Computed values

We ran rev-vdW-DF2 on Al2CF2 (R-3m, no. 166) and found that its me* is 0.48 m0.
We ran HSE12 on Pb2ScBiO6 (R-3, no. 148) (+1.5% uniaxial deformation along [0001]) and found that its calculated bandgap is 3.15 eV.